First-principles data

tetragonal AgGaS4Sn in I-4, No. 82, T/K = 300
functional: r2SCAN+rVV10
lattice thermal conductivity within one 100 nm grain (a): 1.5 W/(m K)
lattice thermal conductivity within one 100 nm grain (b): 1.5 W/(m K)
lattice thermal conductivity within one 100 nm grain (c): 1.7 W/(m K)

TlGdTe2 in R-3m
functional: r2SCAN+rVV10
mean on site force constant (Tl): 25 N/m
mean on site force constant (Gd): 94 N/m
mean on site force constant (Te): 70 N/m

trigonal Ba3N2O12Si6 in P-3, No. 147, T/K = 300
functional: DFT (r2SCAN)
cubic forces at classical thermal displacements percent of harmonic: 14
four phonon percent of heat carrying phonons scattering: 6
tunnelling percent of conductivity: 12

orthorhombic CaSiSr in Pnma, No. 62
functional: DFT (r2SCAN)
percent change of axes for 1 percent of volume (a): 0.39
percent change of axes for 1 percent of volume (b): 0.28
percent change of axes for 1 percent of volume (c): 0.33